Simulation summary

1. LiSrZnF6 (P312): r²SCAN lowest zone-center optical phonon frequency (negative if imaginary) 78.25 cm-1
2. stannite Ag2CdSnSe4: r²SCAN lowest zone-center optical phonon frequency (negative if imaginary) 27.38 cm-1
3. AlB2P3 (P3m1): HSE lowest zone-center optical phonon frequency (negative if imaginary) 122.2 cm-1
4. Ti4WCu3 (P4/mmm): GGA-PBEsol lowest zone-center optical phonon frequency (negative if imaginary) 74.98 cm-1
5. LaNiO4 (P-1), -2% [001] uniaxial strain: GGA-PBEsol lowest zone-center optical phonon frequency (negative if imaginary) 98.15 cm-1
6. RhRuAl2 (Fm-3m), using the RhCoAl2 cell parameters: r²SCAN lowest zone-center optical phonon frequency (negative if imaginary) 255.4 cm-1
7. BaFe2Se4 (I4/m): MACE-MPA-0 (machine-learned potential) (remark: not the ground state) lowest zone-center optical phonon frequency (negative if imaginary) 43.65 cm-1
8. In3Al2P3Sb2 (R3m), +0.75% shear strain between [11-20] and [0001]: GGA-PBEsol lowest zone-center optical phonon frequency (negative if imaginary) 28.22 cm-1
9. Hf3S2Se2Te2 (P3m1), -0.75% isotropic strain within the (0001) plane: rVV10 lowest zone-center optical phonon frequency (negative if imaginary) 16.66 cm-1
10. NiSiGe (Pmn21): PET-OMat-S (machine-learned potential) lowest zone-center optical phonon frequency (negative if imaginary) 56.17 cm-1
11. In2Al3N3P2 (R3m): r²SCAN lowest zone-center optical phonon frequency (negative if imaginary) 50.12 cm-1
12. MgZn4Se4Te (Imm2): GGA-PBEsol lowest zone-center optical phonon frequency (negative if imaginary) 38.27 cm-1
13. Gd3GaO (Pm-3m), -3.6% axial strain along [001] at fixed cross-section: GGA-PBEsol (remark: not the ground state) lowest zone-center optical phonon frequency (negative if imaginary) 94.55 cm-1
14. ordered ZrIn0.5Al0.5 (P4/mmm), -0.5% isotropic strain within the (100) plane: GGA-PBEsol lowest zone-center optical phonon frequency (negative if imaginary) 104.2 cm-1
15. InCuSn (F-43m): HSE lowest zone-center optical phonon frequency (negative if imaginary) 112.8 cm-1
16. Ti6HfNb2In3 (Cmmm): r²SCAN lowest zone-center optical phonon frequency (negative if imaginary) 34.61 cm-1
17. FeCuN (P4/nmm), 4 GPa: SevenNet-l3i5 (machine-learned potential) lowest zone-center optical phonon frequency (negative if imaginary) 66.72 cm-1
18. Al2TaC3 (P-3m1), +2% biaxial strain in the (10-10) plane: HSE lowest zone-center optical phonon frequency (negative if imaginary) -60.59 cm-1
19. TiCoAg (I4mm): HSE12s (remark: doubtful: differences from other cells or methods may come from unequal k-meshes, smearings or other settings) lowest zone-center optical phonon frequency (negative if imaginary) 154.0 cm-1
20. NbRuIrMo (Pmmm): MACE-MPA-0 (machine-learned potential) lowest zone-center optical phonon frequency (negative if imaginary) 43.02 cm-1
21. ordered Si0.1Ge0.9 (Cm): GGA-PBEsol lowest zone-center optical phonon frequency (negative if imaginary) 68.73 cm-1
22. RbAgSb2S4 (C2): GGA-PBEsol lowest zone-center optical phonon frequency (negative if imaginary) -45.68 cm-1
23. BaSr2Mg (P4/mmm): GGA-PBEsol lowest zone-center optical phonon frequency (negative if imaginary) 46.69 cm-1, basal-plane ρ_e-ph at 300 K 53.48 μΩ cm, ρ_ph(300 K) along c 74.81 μΩ cm, dimensionless electron–phonon coupling λ_el-ph 0.399, electron MFP at 300 K 4.708 nm
24. AlNbO4 (P2_1/c), using the ScNbO4 cell parameters: GGA-PBEsol lowest zone-center optical phonon frequency (negative if imaginary) -180.0 cm-1, average ε_∞ 5.551, zero-frequency electronic refractive index (directional average) 2.356